Mo(CH2CHCH2)3(CH2CHCH)(ads) → Mo(CH2CHCH2)3(ads) + CH2CHCH(ads) on O-covered Mo(110), initial O coverage 9.1 atoms nm⁻², slab area 1.75 × 10⁻¹⁴ cm² per cell; rev-vdW-DF2 (remark: this method missed its lab check on clean surfaces' barriers; the clean surface was searched harder than the layer; the clean surface's cell may differ in width; the clean surface's value is doubtful); energy of the transition state less that on the clean surface, both relative to the gas: 2.22 eV
reaction Ir(MeCp)(cod)* → Ir(cod)* + (MeCp)* on Ir(211) precovered with 7.7 NH per nm², 1.82 nm² cell, cod: 1,5-cyclooctadiene; optB88-vdW//rev-vdW-DF2 (remark: the same calculation in rev-vdW-DF2 missed its lab check on clean surfaces' barriers; it binds differently on the clean surface); energy of the transition state less that on the clean surface, both relative to the gas: 3.74 eV